Simulation summary

Q: What does MACE-MPA-0 (machine-learned potential) give for In5N3Sb2 in R3m?
A: The heat of formation is 0.14 eV per atom.

Q: What does PET-OMat-S (machine-learned potential) give for LuScB2O6 in R-3?
A: The volume is 10.8 Å3/atom.

Task: estimate the r²SCAN result for InCo7 in Fm-3m (at 7.5 GPa).
Answer: electronic DOS in a window of about ±0.2 eV centered on the Fermi energy 0.783 states/eV per atom, spin polarization P close to the Fermi level -65.99 % and highest spin moment of any atom 1.927 Bohr magnetons

Q: What does HSE give for BSiSbN4 in R3?
A: The density ρ is 3.546 g/cc, the average nearest-neighbor distance is 1.552 angstrom, the cell length a is 4.839 angstrom, the length of lattice vector c is 15.01 angstrom and the mean distance between the antimony site and the 4 closest atoms is 1.955 angstrom.